Calculations on an N atom (in C9H17N2Zr; bonded to 2 C and Zr; one of 2 alike) of the adsorbed product of the step Si-H* + ZrCp(NMe2)3 → Si-Zr(C5H5)(NMe2)2* + HNMe2 on H/Si(100)-(2×1) (1 ML, one H per dimer atom) (adsorption density 0.85 nm⁻²) with HSE06 ΔSCF on r²SCAN+rVV10 geometries (remark: not checked against measurements; the product may have lower forms) yield a shift in N 1s binding energy from N bonded to 2 C and Zr in gas-phase ZrCp(NMe2)3 (mean over 3 atoms) of -0.07 eV.

Calculations on a freestanding (110) thin film (t = 0.71 nm) of Al₃Zr (zirconium trialuminide) (I4/mmm) (D0₂₃, 5 layers, double-sided Al termination, 300 K, conduction along [11̄0]) with PBEsol + non-self-consistent spin-orbit coupling on rescaled r²SCAN geometries (remark: not checked against measurements) yield a Sharvin conductance per width GSh/W at a Fermi-level offset of -0.2 eV of 5.06 G₀/nm, a Sharvin conductance per width GSh/W at a Fermi-level offset of -0.1 eV of 4.88 G₀/nm, a Sharvin conductance per width GSh/W at a Fermi-level offset of +0.1 eV of 3.13 G₀/nm and a Sharvin conductance per width GSh/W at a Fermi-level offset of +0.2 eV of 2.37 G₀/nm.